Computed values

Within r2SCAN, BaGeOF4 (space group #57) (300 K) is found to have a median speed (heat carriers along the worst direction) of 1.7 km/s and a median lifetime (heat carriers along the worst direction) of 9.9 ps.

Within r2SCAN, La2SnO2S3 (space group Pnma) (at 300 K) is found to have a median speed (heat carriers along the worst direction) of 1.6 km/s and a median lifetime (heat carriers along the worst direction) of 13 ps.

Within r2SCAN+U, FeYSr2O5 (space group #36) (300 K) is found to have a median speed (heat carriers along the worst direction) of 1.9 km/s and a median lifetime (heat carriers along the worst direction) of 7.0 ps.

SrGaSbO (space group P63mc) (at 600 K) was studied in r2SCAN, where its median speed (heat carriers along the worst direction) equals 1.4 km/s and its median lifetime (heat carriers along the worst direction) equals 7.8 ps.

KPrO2 (space group R-3m) (at 600 K) was studied in r2SCAN, where its median speed (heat carriers along the worst direction) equals 2.1 km/s and its median lifetime (heat carriers along the worst direction) equals 6.1 ps.

Within r2SCAN+rVV10, InAsSe (space group #62) (600 K) is found to have a median speed (heat carriers along the best direction) of 1.6 km/s and a median lifetime (heat carriers along the best direction) of 9.3 ps.

ordered ZrSe1.5S0.5 (space group #31) (300 K) was studied in r2SCAN+rVV10, where its median speed (heat carriers along the worst direction) equals 1.4 km/s and its median lifetime (heat carriers along the worst direction) equals 53 ps.

Within r2SCAN, Cu3Nb2O8 (space group P-1) (at 600 K) is found to have a median speed (heat carriers along the best direction) of 2.1 km/s and a median lifetime (heat carriers along the best direction) of 1.7 ps.

HfS2 (space group R-3m) (at 600 K) was studied in r2SCAN+rVV10, where its median speed (heat carriers along the best direction) equals 2.7 km/s and its median lifetime (heat carriers along the best direction) equals 8.2 ps.

RhGeTe3 (space group #148) (300 K) was studied in r2SCAN+rVV10, where its median speed (heat carriers along the worst direction) equals 1.1 km/s and its median lifetime (heat carriers along the worst direction) equals 130 ps.

AlGaSrSe4 (space group #125) (300 K) was studied in r2SCAN+rVV10, where its median speed (heat carriers along the worst direction) equals 1.3 km/s and its median lifetime (heat carriers along the worst direction) equals 12 ps.

Within r2SCAN, ordered TiGe1.5Si0.5 (space group #51) (600 K) is found to have a median speed (heat carriers along the best direction) of 2.4 km/s and a median lifetime (heat carriers along the best direction) of 4.0 ps.